{"compound": "adlayer of ZrCp on Al-terminated D023-ZrAl3(110)", "system": "1.47 nm² of surface per periodic cell", "method": "r²SCAN+rVV10//rev-vdW-DF2", "remark": "not checked against measurements; a forced packing, past saturation", "E_f per adsorbate at 4.8 nm⁻² (average, referenced to Zr(s), CH4(g) and H2(g)) [eV]": 4.99}
{"compound": "bare Ir(111)", "system": "F atom (bonded to Ta; 3.1 Å above the adsorbate-free surface's top heavy atom; one of 2 alike) of intact adsorbed TaF5, coverage 0.98 per nm²", "method": "RPBE ΔSCF on r²SCAN+rVV10 geometries", "remark": "not checked against measurements", "ΔEB(F 1s) + Φ(adsorbate-free surface), relative to the average over 5 F bonded to Ta in gaseous TaF5 [eV]": -3.11}
{"compound": "CrO2Cl2 + SiH2Cl2 → CrO(SiH2ClO)Cl3 (addition, gas phase)", "method": "transition-state theory with Eckart tunneling on ωB97M-V//ωB97X-D3(BJ)", "remark": "not checked against measurements; part of the path wasn't followed, so the barrier may be higher; may be far slower at low pressure", "log10 of the reaction efficiency k/k_coll at 100 °C in the high-pressure limit": -23.7, "log10 of the reaction efficiency k/k_coll at 200 °C in the high-pressure limit": -19.8, "log10 of the reaction efficiency k/k_coll at 300 °C in the high-pressure limit": -17.3, "log10 of the reaction efficiency k/k_coll at 400 °C in the high-pressure limit": -15.6}
{"compound": "Si(111), with one H on each top Si atom, after 5.2 exchanges per nm² of H for F", "system": "one impact of a neutral 50 eV Ar atom, incident along the normal, on a line that passes 1.28 Å from F 1.6 Å above the top and 1.25 Å from Si 0.1 Å below the top, slab at 0 K, at the moment of the greatest force on the projectile", "method": "PBEsol on r²SCAN geometries", "remark": "not checked against measurements; one trajectory, not a mean", "potential energy U, with U = 0 for the slab at rest and the projectile infinitely far away [eV]": 23.06}
{"compound": "aqueous oxidation of the Si-H bond of Si-H at a corner of a ten-atom cage cut from silicon and capped with H, as on a (111) face (a cluster model of silicon) by ClO⁻", "system": "1 M etchant, +3 explicit H2O, multi-step oxidation", "method": "r²SCAN-D4/SMD//B3LYP-D4", "remark": "this method missed its lab check; only the oxidant's O transfer was searched, and its Cl transfer may be much faster", "overall free-energy barrier ΔG‡ (25 °C, largest climb from the reactants or any earlier minimum) [kJ mol⁻¹]": 55.4, "log₁₀(k_TST/s⁻¹) per bond (25 °C, [etchant] = 1 M)": 3.1}
{"compound": "polar orthorhombic (Pca21) HfO2 with La on 3.12% of the cation sites and V on 3.12% of the cation sites", "system": "stress-free, one quasi-random Hf30LaVO64 cell", "method": "DFT-LDA", "⟨ε^S⟩, static relative permittivity": 26.1, "εaa(0) at fixed strain, a being the long axis": 23.7, "b-axis static k value at fixed strain": 28.1, "polar-axis (c) static dielectric constant, strain-clamped": 26.4}
{"compound": "reaction SiF* → F* + Si* on Si-terminated tetragonal WSi2(112) precovered with 4.8 Cl per nm²", "system": "1.24 nm² of surface per periodic cell", "method": "RPBE//rev-vdW-DF2", "remark": "the surface itself rearranges; the layer rearranges into a higher form than its reference, and a lower one may exist", "activation barrier for the back reaction starting from separately adsorbed products [eV]": 1.14}
{"compound": "ordered Hf0.5Zr0.5O2", "space_group": "No. 7", "system": "Ga–N complex (GaHf–NO), ordered alloy, lowest-energy configuration for each charge state", "method": "HSE", "remark": "the supercell may bias an open shell's anisotropy; its two charges lie on unlike sites or axes; it may have changed its form; not checked against measurements", "CTL (+1/-2) referenced to the valence band edge, +2% in-plane biaxial strain on (001) [eV]": 2.381}
{"compound": "clean GaAs(110) surface", "system": "etch step *GaBr + HBr(g) → *GaBr-Br + H (on 1 As), where Br is shared with Ga (HBr splitting its H-Br bond; once the site has reacted with 1 HBr), computational cell spanning 1.35 nm² in the surface plane", "method": "r²SCAN+rVV10", "remark": "not checked against measurements; a barrierless path may exist; a higher saddle may lie on the way; the molecule first splits at other atoms; the saddle covers only a later part of the step; the saddle covers only part of the step", "Ea,rev [eV]": 0.08}
{"compound": "strontium fluoride", "space_group": "No. 225", "system": "brittle cleavage parallel to the (110) crystallographic plane, CaF2-type lattice, cut with a step, lateral cell 4.09 by 11.58 Å", "method": "r²SCAN", "remark": "not checked against measurements", "work of cleavage into two relaxed surfaces with the energetically most favourable structure found at the r2SCAN level [J m⁻²]": 1.182}
{"compound": "O/Mo(110) (2×1), 0.5 ML in threefold hollow sites", "system": "band of the antisymmetric C-H stretch of CH3 bonded to N (3 modes per cell) at the reacting site after the step SiMe3(NMe2) → SiMe3* + NMe2*, cell covering 1.1 square nanometres", "method": "GGA-PBEsol", "remark": "the product may have lower forms", "average length of the stretching bonds [angstrom]": 1.107}
{"compound": "ferroelectric orthorhombic (Pca2_1) Hf0.5Zr0.5O2(001) sandwiched between short-circuited Si-terminated CoSi2(001) electrodes", "system": "8 cation planes thick, ordered alloy, fluorite-type CoSi2 strained to fit the film, abrupt single-domain model, polarization counted from cubic fluorite, with 1/2 F added for each outermost cation at its top interface, polarized away from the top interface", "method": "PBEsol on r²SCAN+rVV10 geometries", "remark": "the same calculation in HSE06 missed its lab check; the electrode is strained by up to 5.1%; an electrode reconstructed", "conduction-band offset from the electrode Fermi level (P away from the interface) [eV]": 1.28, "n-type SBH (polarization into the interface) [eV]": 1.33, "hole barrier Φh at the interface with negative bound polarization charge [eV]": 2.73, "hole barrier height for polarization directed toward the interface [eV]": 2.69}
{"compound": "bare Cu(111)", "system": "C atom (in C2H6N; bonded to 3 H and N; one of 2 alike) of the adsorbed product of the step Ta(NMe2)5 → Ta(NMe2)4* + NMe2*, coverage 1.14 per nm²", "method": "r²SCAN ΔSCF on r²SCAN+rVV10 geometries", "remark": "its lab check passed, but had no case like this; the product may have lower forms; the hole is probably overscreened in this small cell", "C 1s binding energy (referenced to the Fermi level, calibrated to one measured line) [eV]": 285.33}
{"compound": "Ni3Sn4", "space_group": "C2/m", "system": "Ni3Sn4-type structure, axes b < c < a, β = 105°, in shear on (100) along [010], other stresses relaxed", "method": "GGA-PBEsol", "shear component of the Cauchy stress at an imposed shear strain of 1.4% [GPa]": 0.77, "shear component of the Cauchy stress at an imposed shear strain of 3.5% [GPa]": 1.93, "shear component of the Cauchy stress at an imposed shear strain of 7% [GPa]": 3.81, "shear component of the Cauchy stress at an imposed shear strain of 10.5% [GPa]": 5.51, "shear component of the Cauchy stress at an imposed shear strain of 14% [GPa]": 7.01, "shear component of the Cauchy stress at an imposed shear strain of 17.5% [GPa]": 8.27}
{"compound": "4H-silicon carbide", "system": "C–F complex (CSi–FC), 4H polytype, charge 0, spin 1/2, on the hexagonal site of Si and the quasi-cubic site of C, about Cs symmetry, nucleus: Si with 4 C at 1.88 to 1.90 Å, 2.64 Å from the atom with the most spin, mean of 2 alike", "method": "r²SCAN on HSE06 geometries", "N↑ − N↓ in the atom's Voronoi cell [electrons]": 0.034}
{"compound": "the reaction Hf(NH3)F* → Hf(NH3)* + F* on Hf/N-terminated HfN(100)", "method": "rev-vdW-DF2", "remark": "this method puts whole depositions too far uphill", "energy of reaction with all species adsorbed separately [eV]": 0.66}
{"compound": "hydroxylated h-La2O3(0001) with 10.0 OH/nm²", "system": "reaction O-H* + O-ZrCl3* → (O)2ZrCl2* + HCl (later ligand exchange; following O-H* + ZrCl4 → O-ZrCl3* + HCl; the grafted Zr is bonded to one O and two OH of the surface), cell cross-section 1.20 nm² parallel to the surface", "method": "r²SCAN+rVV10", "remark": "this method missed its lab check on barriers; a lower path may exist; may be largely strain; other bonds change too; the path ends above the lowest product, and the step's own rise may be far lower", "overall activation energy, largest rise from any state to a later one, with desorption included [eV]": 2.41}
{"compound": "hydroxylated β-Ga2O3(010) (5.8 terminal OH/nm², 5.8 bridging OH/nm²)", "system": "O atom (in C2H6GaO; bonded to H and Ga, and to Ga of the surface; accepting an H bond from O) of the adsorbed product of the step O-GaEt2* + H2O → O-GaEt(OH)* + C2H6 (earlier: GaEt3 binds at O-H and loses Et as C2H6), adsorption density 0.73 nm⁻²", "method": "HSE06 ΔSCF on r²SCAN+rVV10 geometries", "remark": "not checked against measurements; the product may have lower forms", "ΔEB(O 1s) relative to O bound to 2 H in H2O(g) [eV]": -2.66}
{"compound": "gaseous BCl3(NMe3)", "system": "name: trichloro(trimethylamine)boron", "method": "G0W0@ωB97X-D3(BJ)//ωB97X-D3(BJ)", "remark": "not checked against measurements", "vertical ionization energy from occupied level 13 (counted from the HOMO, degenerate levels as one) [eV]": 21.7, "vertical ionization energy from occupied level 14 (counted from the HOMO, degenerate levels as one) [eV]": 24.1, "vertical ionization energy from occupied level 15 (counted from the HOMO, degenerate levels as one) [eV]": 24.3, "vertical ionization energy from occupied level 16 (counted from the HOMO, degenerate levels as one) [eV]": 25.4, "vertical ionization energy from occupied level 17 (counted from the HOMO, degenerate levels as one) [eV]": 30.7}
{"compound": "W(110), with half a layer of O in threefold hollows (2×1)", "system": "C atom (in C2H6In; bonded to 3 H and In; one of 2 alike) of the adsorbed product of the step InMe3 → InMe2* + Me*, coverage 0.88 per nm²", "method": "RPBE ΔSCF on r²SCAN+rVV10 geometries", "remark": "not checked against measurements; the product may have lower forms", "ΔBE(C 1s) vs. C bonded to 3 H and In in InMe3(g) (adsorbate-free surface work function added) [eV]": -1.21}
{"compound": "alpha-quartz silica", "system": "C–P complex (CO–PSi), most favourable atomic arrangement for each defect charge", "method": "HSE", "remark": "not checked against measurements", "relaxation volume of the defect with charge 0 [Å³]": -0.4}
{"compound": "short-circuited WSi2(110)/wurtzite Al0.86Sc0.14N(0001)/WSi2(110) capacitor", "system": "8 cation planes thick, ordered alloy with zigzag chains of the rarer cation, tetragonal WSi2 strained to fit the film, abrupt single-domain model", "method": "LDA on r²SCAN+rVV10 geometries", "remark": "not checked against measurements; the electrode is strained by up to 7.7%; an electrode reconstructed", "out-of-plane electric field in the film (negative when opposite to the polarization) [MV/cm]": 2.1}
{"compound": "In2O3 with an amorphous structure", "system": "O atom (neighbours In at 2.08 Å (which has 5 O), In at 2.17 Å (6 O), In at 2.20 Å (6 O), In at 2.58 Å (6 O)), no defects, quench #5, broadening = 1 eV, energy calibrated to expt. ZnO peak", "method": "LAK with a full core hole on r²SCAN geometries", "remark": "not checked against measurements; a learned potential made the glass", "σ_peak (O K-edge absorption, 1st of 2 peaks) [Mb]": 1.07, "σ_peak (O K-edge, 2nd of 2 peaks) [Mb]": 0.76}
{"compound": "AlSb (space group F-43m) doped with 5.4×10²⁰ cm⁻³ Si occupying 3.12% of the Al sublattice", "system": "periodically arranged neutral impurities, cell dimensions from r2SCAN+rVV10 for the undoped crystal, no spin-orbit interaction", "method": "LAK on r²SCAN geometries", "remark": "not checked against measurements; its carriers are neither clearly free nor bound", "total moment μ_tot per dopant [μB]": 0.38, "magnetisation projected onto the Si atom [μB]": 0.05, "magnetic moment on the ligands of Si [μB]": 0.10}
{"compound": "amorphous HfO2 between Pt(111) electrodes", "system": "added N atom (bonded to 3 Pt at 1.96 to 1.98 Å and 1 Hf at 2.22 Å; 0.9 Å outside the electrode's outer plane) at interstitial N (0.9 Å outside the electrode's outer plane) in a stack", "method": "r²SCAN ΔSCF", "remark": "atoms' shifts narrowly missed their lab check; one small model of the interface; the stack has a lower, rebuilt form; the oxide's binding energies are probably too high", "N 1s BE (vs. EF, calibrated to one measured line) [eV]": 397.30}
{"compound": "an extra Cl atom in amorphous Ru80P20", "system": "mean over cells, without zero-point energy", "method": "r²SCAN", "remark": "not checked against measurements; for H in metallic glasses such barriers are mostly above the measured ones; a learned potential made the glass", "activation energy for permeation per atom relative to Cl2 gas [eV]": 4.06}
{"compound": "β-silicon nitride", "space_group": "No. 176", "system": "substitutional Ir on the Si site (IrSi), q = +1, without phonon-carrier scattering, orientational average", "method": "PBEsol (partly with r²SCAN force constants) + T-matrix and Boltzmann transport", "remark": "the same calculation in r2SCAN missed its lab check on dopants that give free carriers; the defect's scattering is probably a little low; this method makes the pure crystal's conductivity far too high; a defect's relative effect may be much too large", "concentration of defects at which the phonon thermal conductivity at 300 K falls by 10% [per cm³]": 1.5e+18, "concentration of defects at which the phonon thermal conductivity at 300 K falls by 50% [per cm³]": 2.7e+19}
{"compound": "zinc-blende gallium phosphide", "system": "Mg–vacancy complex (MgGa–VP), charge -3, spin 1/2, about Cs symmetry, nucleus: P with 4 Ga at 2.36 to 2.38 Å, 6.27 Å from the atom with the most spin, mean of 2 alike", "method": "DD-PBE0 on HSE06 geometries", "remark": "the isotropic part lacks core polarization", "A_iso(³¹P) [MHz]": 38.7, "³¹P anisotropic hyperfine coupling constant b (A∥ = a + 2b) [MHz]": 6.99}
{"compound": "hydroxylated (-111) surface of monoclinic HfO2, with 2.3 terminal and 2.3 bridging OH per nm², after 4.6 OH per nm² have been exchanged for Cl", "system": "one impact of a neutral 25 eV Ar atom, vertical incidence, aimed 0.1 Å from the highest Hf, line passing 1.97 Å from an Cl at z = +1.2 Å and 0.10 Å from an Hf at z = −0.3 Å (z up from the top), slab 0 K", "method": "r²SCAN molecular dynamics", "remark": "one trajectory, not a mean", "largest depth attained by Ar along the inward normal from the uppermost host atom (negative above it) [angstrom]": -1.22, "closest approach d_min of the incident particle to any Cl atom [angstrom]": 2.19, "closest approach d_min of the incident particle to any Hf atom [angstrom]": 1.61, "closest approach d_min of the incident particle to any O atom [angstrom]": 2.28}
{"compound": "(11-20)-oriented AlN surface, otherwise free of adsorbates", "system": "reaction NH3(g) + Cl* → NH2* + HCl(g) (exchange with a surface group; the molecule's H atom bonds to the surface group's Cl atom, and the rest of the molecule stays on the surface) at a surface Al atom, H adsorbed on a neighboring N atom, simulation cell of 1.07 nm²", "method": "r²SCAN+rVV10", "remark": "not checked against measurements; a lower path may exist; no saddle was found", "ΔE‡ relative to the adsorbed reactants [eV]": 2.81}
{"compound": "the second intermediate in the aqueous cleavage of the Si-N bond of Si(NHSiH3)(NH2)2-NH2 (a cluster model of silicon nitride) by H3PO4 with H3O⁺", "system": "3 further explicit waters, etchant at 1 mol/L, its parts already together, associative path; at this point: adduct", "method": "ωB97M-V/SMD//B3LYP-D4", "Si–N(leaving group) Wiberg bond index": 0.45, "intrinsic atomic orbital partial charge on the central silicon atom [e]": 1.73, "net atomic charge of the leaving N from IAO population analysis [e]": -0.75, "Si-O WBO (newly formed bond)": 0.60}
{"compound": "amorphous InGaZnO4 (cooled at 3 K/ps)", "system": "O atom (bonded to 1 In, 1 Ga and 1 Zn; 2.74 Å from the defect) at an O vacancy with one H 2.2 Å away (charge -1; as H on metal; the missing O was bonded to 2 Ga and 1 Zn; the metals nearest to the vacant site are Ga at 1.6 Å, Ga at 1.6 Å, Zn at 2.1 Å, Ga at 3.2 Å and Zn at 3.4 Å)", "method": "r²SCAN", "remark": "such values missed their lab check; a learned potential made the glass; metals trap two of the electrons, and in HSE06 such forms are almost never as stable as charge +1", "¹⁷O quadrupole coupling C_Q (eQV_zz/h) [MHz]": -4.67, "electric field gradient asymmetry parameter": 0.80}